Simulation summary

With HSE06 ΔSCF on r2SCAN+rVV10 geometries, we obtain for an Al atom (bonded to H and 2 C, and to Cl of the surface) of intact adsorbed AlHMe2 on Si(100)-(2×1), with one Cl on each dimer atom (coverage 0.85 per nm²) (remark: its lab check passed, but had no case like this; its calibration, in a metal, may not carry over; at best metastable, as a reacted form is lower) an Al 2p3/2 core-level binding energy (CLBE, from the surface's pre-adsorption vacuum level, aligned to one measured peak) of 78.01 eV.